DFT results

PBEsol predicts that Rb2LiAuH6 [I4/mmm] has a calculated smallest direct gap of 2.504 eV.

PBEsol0 gives monoclinic Ag₂HgSnSTe₃ [Cm] ((010)-plane biaxial strain: +1.6%) a calculated smallest direct gap of 0.994 eV.

DD-RSH-CAM gives rhombohedral ordered MgGa₀.₅Al₁.₅O₄ [R3m] ((101̄0)-plane biaxial strain: -1.2%) a calculated smallest direct gap of 7.701 eV.

GW (G0W0@PBE) predicts that triclinic mercury gallium bromide HgGaBr₄ [P1̄] ((001)-plane biaxial strain: +1.5%) has a calculated smallest direct gap of 4.263 eV.

r2SCAN0 predicts that monoclinic C₂I₄O₂Pt₂ [C2/c] (under an applied pressure of 6 GPa) has a calculated smallest direct gap of 3.133 eV.

HSE06+D3(BJ) gives triclinic C₂₀H₁₈F₂N₂O₄ [P1̄] (under an applied pressure of 0.5 GPa) (remark: doubtful: the cell isn't fully relaxed) a calculated smallest direct gap of 2.258 eV.

r2SCANh gives MgGeZnSe3 [P3m1] a calculated smallest direct gap of 1.790 eV.

GW (G0W0@r2SCAN) gives monoclinic C₂H₆Br₂SSe [P2₁/c] (under an applied pressure of 1 GPa) a calculated smallest direct gap of 4.120 eV.

DD-PBE0 predicts that double perovskite Sr₂YSbO₆ (under an applied pressure of 8 GPa) has a calculated smallest direct gap of 7.042 eV.

evGW@r2SCAN predicts that monoclinic ordered Ge₁.₅Si₁.₅N₄ [C2] (at the lattice parameters of Sn₃Si₃N₈) has a calculated smallest direct gap of 3.435 eV.

HSE06 predicts that monoclinic MgIn₂Se₂Te₂ [C2] has a calculated smallest direct gap of 1.905 eV, a shear modulus (Hill average) of 14.36 GPa, a Young's modulus (Hill average) of 36.41 GPa, a Poisson's ratio (Hill average) of 0.268, a longitudinal speed of sound in a polycrystal of 3.052 km/s and a transverse speed of sound in a polycrystal of 1.719 km/s.

SCAN+rVV10 gives B2 CaO (under an applied pressure of 2 GPa) a calculated smallest direct gap of 3.545 eV. Experimentally, CaO (phase not stated) at ambient pressure has a smallest direct gap of 6.93 eV (85 K, from exciton states).